B3LYP run on ScGa31O48 (R3) finished: net magnetic moment = 0.00 μB/atom
HSE06 hybrid DFT run on Al7CrTa16O48 (Fmmm) finished: calculated band gap = 1.24 eV
an optimally tuned hybrid (PBE-based, with a spin-orbit correction) run on ilmenite NaBiO3 (R-3) finished: calculated excess of the least direct gap over the band gap, by the optimally tuned hybrid = 0.09 eV
r2SCAN meta-GGA run on double perovskite NaLa2RuO6(011) surface finished: ionization energy = 3.57 eV
r²SCAN+rVV10 run on LiInTeSe (I2_12_12_1) finished: density = 4.69 g/cm³, energy above competing phases = 10 meV/atom, cohesive energy = 3.25 eV/atom
r²SCAN+rVV10 run on CaZn2 (Imma) finished: elongation of the equilibrium shape = 1.25, flatness of the equilibrium shape = 1.02, share of the equilibrium shape on its main form of face = 42 %, mean surface energy of the equilibrium shape = 0.975 J/m², formation energy of a 5 nm particle = -0.147 eV per atom, sphericity of the equilibrium shape = 0.93
r²SCAN+rVV10 run on CsCl-type TiCo finished: mean energy of a set of vacancies = 2.11 eV
evGW0 run on CdAlAsSe (R3m) finished: calculated band gap = 2.36 eV
r2SCAN meta-GGA run on CaYO(BO3) (Pnma) finished: density = 3.77 g/cm³, energy above competing phases = -8 meV/atom, cohesive energy = 6.78 eV/atom
r2SCAN meta-GGA run on LaYSiO4(CN2) (P2_1/c) finished: formation energy = -2.58 eV/atom
r2SCAN meta-GGA run on NdFe2Si2 (I4/mmm) (remark: 4f moments left out) finished: largest atomic moment = 2.66 μB, magnetisation = 0.72 T, size of the spin polarisation at Fermi level = 13 %, lead of parallel spins over the best other order = 28 meV per magnetic atom
r²SCANh run on HgCd5O6 (C2/m) finished: formation energy = -1.07 eV/atom